Computed values

α-molybdic oxide, without spin polarization by r2SCAN+rVV10 → formation energy -2.07 eV/atom; vs expt.: MoO3 (orthorhombic MoO3 type, Pnma): formation enthalpy -180.3 kcal/mol (298 K)
trigonal Li(AsF5)15(BF4) (P3m1, no. 156) by rev-vdW-DF2 → volume 15.1 Å³/atom
monoclinic ScHf7N10 (010) (Pm, no. 6) by DFT-r2SCAN → surface energy 1.42 J/m2
CsLa8Au2Ge2As5Te2 (P-3m1) by r2SCAN+rVV10 → net magnetic moment 0.00 μB/atom